Crystal	Space group	measured	Theory	Remark	Heat of formation [eV per atom]
Cd₃SnS₄	#65	-	PBEsol	-	-0.51
PbReO₃	#186	-	PBEsol	-	-1.14
CaMg₇Sn₄	#215	-	PET-OMAD-S+D3(BJ) (machine-learned potential)	-	-0.27
TaWSe4	P-6m2	-	LAK	doubtful: it includes the strain energy of another functional's geometry	-0.64
Ca2Pb3Ga3	P-4m2	-	PET-MAD-S 1.6 (machine-learned potential)	-	-0.29
CsRbMn₂O₃	#62	-	PBE+U	-	-1.63
WReSe2Te2	P3m1	-	PBE+D3(BJ)	-	-0.11
B2 CoAl	Pm-3m	formation enthalpy = -26.4 kcal/mol, or -0.572 eV/atom (CsCl type)	PBEsol	-	-0.63
Cs₂InNiF₆	#225	-	PBE+U	-	-2.61
PdRuSi	Amm2	-	PET-OMat-S (machine-learned potential)	-	-0.42
Cu₄GaAl₇	#160	-	r2SCAN	doubtful: it includes the strain energy of another functional's geometry	-0.19
Nb₂CN	#139	-	PET-OMAD-S (machine-learned potential)	-	-0.92
Li₂Co₃VO₈	#166	-	PBE+U	-	-1.83
Pb₅S₂Se₂Te	#38	-	PET-OMAD-S (machine-learned potential)	-	-0.48
La2Ta2O9	C2/m	-	vdW-DF2	-	-3.19
In₂B₂N₃Sb	#8	-	PBE	-	0.17
Sr₂MnAs₂	#63	-	PBE	-	-0.67
IrPdGeSi	#31	-	PET-OMat-S (machine-learned potential)	-	-0.51
Ni₂Ta₂O₇	#46	-	PBE+U	-	-2.44
WMo₃S₄Te₄	#6	-	MS2	doubtful: it includes the strain energy of another functional's geometry	-0.54
CoPt₂NiAl₄	#38	-	r2SCAN	-	-0.78
HgZnO2	P3m1	-	SevenNet-l3i5 (machine-learned potential)	-	-0.74
Sn₃CGe₂	#156	-	LDA	-	0.50
Zn₄Se₃Te	#156	-	r2SCAN	-	-0.75